compound; case; functional; remark; surface segregation energy from the fifth atomic layer to an adatom-bearing site (negative if favourable) [eV]; segregation energy from the fifth atomic layer to a threefold top-layer site (negative if favourable) [eV]; energy of segregation to atomic layer 3 from atomic layer 5 (negative values favor segregation) [eV]
clean GaN(000-1)-(2×2) with Ga adatoms; neutral P atom on N's site, A = 1.05 nm² per surface cell; rev-vdW-DF2//r²SCAN+rVV10; r2SCAN+rVV10 missed its lab check; -1.64; -1.54; -1.28